Computed values

Within r2SCAN+D4, a (0001)-oriented surface of SiI2 (space group R-3m) is found to have an ionization energy of 5.5 eV.
A (01-11)-oriented surface of ZnBe2V2O8 (space group P-3) was studied in DFT (r2SCAN), where its ionization energy equals 7.9 eV.
The (110) surface of LiZnP (space group F-43m) was studied in DFT (r2SCAN), where its ionization energy equals 4.2 eV.
Within DFT (r2SCAN), a (010)-oriented surface of BaYAlTiO6 (space group Pc) is found to have an ionization energy of 5.9 eV.
The (130) surface of LaTiO2N (space group I212121) was studied in DFT (r2SCAN), where its ionization energy equals 4.7 eV.
The (110) surface of NaCoPtO4 (space group Imma) (no spin) was studied in DFT (r2SCAN), where its ionization energy equals 5.1 eV.
The (110) surface of Y3Ga3Al2O12 (space group Ia-3d) was studied in DFT (r2SCAN), where its ionization energy equals 6.0 eV.
Within r2SCAN+rVV10, a (101)-oriented surface of Hg2GeSe4 (space group I-42m) is found to have an ionization energy of 6.0 eV.
Within DFT (r2SCAN), a (14-50)-oriented surface of Cs2RbTaO4 (space group R-3) is found to have an ionization energy of 4.0 eV.
Experimentally, SnS2 (P-3m1) has an ionisation energy of 6.44 eV (single crystal, 300 K, slight surface contamination, possible band bending, XPS). The (0001) surface of SnS2 (space group R-3m) was studied in r2SCAN+rVV10, where its ionization energy equals 7.1 eV.
A (110)-oriented surface of CsVN2 (space group Immm) was studied in DFT (r2SCAN), where its ionization energy equals 3.5 eV.
A (010)-oriented surface of MgAlSiP3 (space group Cm) was studied in DFT (r2SCAN), where its ionization energy equals 5.7 eV.
A (001)-oriented surface of K2Hf3O6(O2) (space group P21/m) was studied in DFT (r2SCAN), where its ionization energy equals 3.2 eV.
The (010) surface of Rb2SnCl2F2 (space group Pnma) was studied in r2SCAN+rVV10, where its ionization energy equals 5.7 eV.
A (130)-oriented surface of MgNi2V2O8 (space group Cmce) was studied in DFT (r2SCAN), where its ionization energy equals 7.0 eV.
Within DFT (r2SCAN), the (101) surface of Y2Si3O3N4 (space group P-421m) is found to have an ionization energy of 4.7 eV.
A (10-10)-oriented surface of Li6BeO4 (space group P63mc) was studied in DFT (r2SCAN), where its ionization energy equals 4.0 eV.
Within DFT (r2SCAN), a (001)-oriented surface of HgGe6SiSb2 (space group I-4m2) is found to have an ionization energy of 5.2 eV.
A (111)-oriented surface of CaCl2 (space group Fm-3m) was studied in DFT (r2SCAN), where its ionization energy equals 7.7 eV.
A (100)-oriented surface of Pd2PtP4S2 (space group P21/c) was studied in r2SCAN+rVV10, where its ionization energy equals 5.8 eV.
A (01-12)-oriented surface of Ni2Mn2Cr2O9 (space group P-3c1) was studied in r2SCAN+U, where its ionization energy equals 5.6 eV.
A (11-20)-oriented surface of MgPtO3 (space group R3c) was studied in DFT (r2SCAN), where its ionization energy equals 6.2 eV.
Within r2SCAN+rVV10, a (10-2)-oriented surface of IrTe3 (space group P21/c) is found to have an ionization energy of 4.8 eV.
A (100)-oriented surface of Co4Cr2O9 (space group Pbcn) was studied in DFT (r2SCAN), where its ionization energy equals 5.5 eV.
A (111)-oriented surface of Ba2Ge (space group Fm-3m) was studied in DFT (r2SCAN), where its ionization energy equals 2.0 eV.
Within DFT (r2SCAN), a (010)-oriented surface of Ag4SbPS6 (space group Cm) is found to have an ionization energy of 5.8 eV.
A (100)-oriented surface of monoclinic Ga2O3 was studied in DFT (r2SCAN), where its ionization energy equals 7.3 eV.
A (010)-oriented surface of TlNbSe3 (space group P21/c) was studied in r2SCAN+rVV10, where its ionization energy equals 5.3 eV.
Within DFT (r2SCAN), the (010) surface of CdZnO2 (space group Pmc21) is found to have an ionization energy of 5.6 eV.
A (110)-oriented surface of KBaBiUO7 (space group Ama2) was studied in DFT (r2SCAN), where its ionization energy equals 6.0 eV.
A (010)-oriented surface of Fe2MoO6 (space group Pbcn) was studied in r2SCAN+U, where its ionization energy equals 6.2 eV.
A (0001)-oriented surface of Bi2GeS4 (space group R-3m) was studied in r2SCAN+rVV10, where its ionization energy equals 6.2 eV.